Calculated properties

Crystal & Space group & Method & Result \\
\hline
rhombohedral Ga4IrNi2Sr & R-3m, no. 166 & DFT-r2SCAN & Fermi-level density of states g(E_F) in the presence of SOC 0.46 per eV per atom \\
SnSe & P63/mmc & r2SCAN+rVV10 & Fermi-level density of states g(E_F) in the presence of SOC 0.17 per eV per atom \\
orthorhombic Ir5V3 & Cmmm, no. 65 & DFT-r2SCAN & Fermi-level density of states g(E_F) in the presence of SOC 0.59 per eV per atom; E_coh (SOC) 6.27 eV atom⁻¹ \\
tetragonal SnIn2Sr5 & I4/mcm, no. 140 & DFT-r2SCAN & Fermi-level density of states g(E_F) in the presence of SOC 0.70 per eV per atom \\